Computed values

Q: What does r²SCAN+U give for Ni2O3 (No. 60)?
A: The atomic volume is 8.8 A^3/atom.